Formula; System; Method; Remark; Result
Ta(110)-supported Al4 cluster; most favorable lying-down configuration; r2SCAN+rVV10; -; "d_min(Al-Al) in the cluster 2.69 angstrom; shortest distance to a surface Ta atom 2.68 angstrom; overall charge state of the cluster from Bader charge analysis 0.10 e; net spin magnetization of the cluster by Hirshfeld partitioning 0.0 μB; cluster–support adhesion energy, E_adh (gas-phase cluster fixed in the adsorbed geometry as reference, positive for binding) 10.85 eV"
α-Al2O3; interstitial O, spin-polarized, total moment 1 μB at charge state +1 and 0 μB at charge state 0; DD-r2SCAN; such values missed their lab check; full width at half maximum of the emission band at 0 K for electron capture at charge +1 0.51 eV
In-Ga-Zn oxide (amorphous, 2:2:1 metal atomic ratio); "O atom (bonded to 2 Ga and 1 Zn; 3.49 Å from the defect) at interstitial H (charge -1; as a hydroxyl; nearest metals Ga at 2.4 Å, Zn at 2.6 Å, Zn at 2.6 Å, In at 2.8 Å and Ga at 2.9 Å)"; r2SCAN meta-GGA; "such values missed their lab check; a learned potential made the glass; it may ionize in a larger cell; metals trap two of the electrons, and in HSE06 such forms are almost never as stable as charge +1"; "electric quadrupole coupling constant C_Q of the O-17 nucleus -4.27 MHz; quadrupole asymmetry parameter η 0.86"
Cl_ad on the Si-terminated tetragonal WSi2(112) slab already carrying Si adatoms at an areal density of 14.5 nm⁻²; lateral cell area: 1.24 nm²; rev-vdW-DF2; "the surface itself rearranges; the search may have missed a lower arrangement of the layer"; "q_ads (Bader) -0.74 e; change in work function due to adsorption 0.19 eV; wavenumber of the stiffest harmonic adsorbate mode 322 cm^-1"
4H-SiC; interstitial C, 4H polytype, charge -1, spin 1/2, about Cs symmetry, nucleus: Si with 4 C at 1.78 to 1.90 Å, 1.78 Å from the atom with the most spin, the lower in isotropic coupling's size of 2 such; DD-PBE0 on HSE06 geometries; -; local spin population from Voronoi analysis 0.011 electrons
a free-standing (001) film of 12 cation layers cut from polar orthorhombic (Pca21) Hf0.5Zr0.5O2; polar axis c, Hf and Zr in alternate planes, with 1 × (F⁻ added on the positive face and O replaced by F on the negative face) per 26 Å² cell; r2SCAN on r2SCAN+rVV10 geometries; "not checked against measurements; rough, as the bare film leaves this phase"; reaction energy per pair of surface charges added to the bare film, consuming HF and releasing H2O (negative = favorable) -2.148 eV
gas-phase protolysis Ni(CH2CHCH2)Cp + N2H4 → Ni(NH2NH)Cp + CH3CHCH2; -; PW6B95-D3(BJ)//ωB97X-D3(BJ); the same calculation in ωB97M-V missed its lab check on activation energies; enthalpic barrier at 298 K from infinitely separated reactants along the singlet reaction path 74.7 kJ/mol
anatase TiO2 supercell of 8 formula units with 2 V substituting for Ti and 2 N for O; lowest-energy configuration found, zero stress, space group P21, axes of the ideal anatase cell with a ≤ b; PBEsol on r2SCAN+rVV10 geometries; not checked against measurements; "average Born effective charge of Ti along the a axis 6.31 e; mean Born effective charge Z*_bb of Ti 6.31 e; average Born effective charge of Ti along the c axis 6.03 e; average Born effective charge of V along the a axis 5.30 e; mean Born effective charge Z*_bb of V 5.30 e; average Born effective charge of V along the c axis 4.53 e"